DFT results

compound & space group & case & functional & remark & result \\
\hline
MoIr3 & P63/mmc & - & HSE12s+SOC & - & density of states within about 0.4 eV of the Fermi level 0.496 states/eV per atom \\
ZnHgV$_2$O$_7$ & C2 & - & mBJ & - & median energy of the optical transitions 6.271 eV \\
Ti2Pt12ZnGa & I4/mmm & - & SevenNet-l3i5 (machine-learned potential) & - & transverse speed of sound in a polycrystal 1.878 km/s; elastic Debye temperature 253.6 K \\
MgInVCl6 & P312 & (11-20) surface, 6.3 Å film & r2SCAN & - & net moment 0.22 μB per atom \\
YFePdSi2 & I-4m2 & (100) surface, 9.9 Å film & PBEsol & - & net moment 0.10 μB per atom \\
Y$_6$Ge$_2$BiTe$_3$ & C2/m & neutral Y vacancy (next to 3 Ge and 3 Te), 36-atom cell & PBEsol & doubtful: it relaxed to a cell whose proportions differ from the given one's by over 8% & density of states within about 0.4 eV of the Fermi level 0.299 states/eV per atom \\
Mg$_2$Sc$_3$Ag$_3$ & C2/m & neutral Ag vacancy (14-fold site), 32-atom cell & PBEsol & doubtful: it relaxed to a cell whose proportions differ from the given one's by over 8% & density of states within about 0.4 eV of the Fermi level 0.942 states/eV per atom \\
Hf$_2$PdNi$_3$Al$_2$ & P$\bar{4}$m2 & neutral Pd on the Ni site (site 1 of 3), 32-atom cell & SG4 & - & density of states within about 0.4 eV of the Fermi level 0.626 states/eV per atom \\
ordered In$_{0.375}$Ga$_{0.625}$Se$_{0.5}$S$_{0.5}$ & Pm & 2D sheet, 1 layer & rVV10 & - & energy of formation -0.53 eV per atom \\
CdSnSCl2 & Cmcm & - & r²SCAN+rVV10 & - & energy of formation -1.07 eV per atom \\
Sb$_4$Te$_3$ & R$\bar{3}$m & Br-on-Te substitution (3-fold site), 1 in 12 & HSE06 & - & calculated gap between filled and empty levels 0.000 eV \\
ordered BiSbS$_{0.5}$Te$_{2.5}$ & P2/m & 2D sheet, 1 layer & r²SCAN+D3(BJ) & - & mean electron mass 0.12 electron masses \\
wolframite InTaO4 & P2/c & (001) surface, 7.8 Å film & PBEsol & - & mean distance to the nearest neighbour 1.934 Å; distance between the film's outermost nuclei 6.858 Å; shortest distance between two atoms 1.829 Å \\
Ta$_7$Ir$_6$ & R$\bar{3}$m & - & PBEsol & - & volume 16.2 Å³ per atom \\
YNi2Zn4 & P42/mnm & (001) surface, 10.1 Å film & r2SCAN & - & density of states within about 0.2 eV of the Fermi level 0.551 states/eV per atom \\
K$_3$Ir$_2$O$_6$ & R$\bar{3}$ & Ba-on-K substitution, 1 in 12 & PBEsol & - & net spin moment of the cell 1 μB; largest spin moment on one atom 0.259 μB \\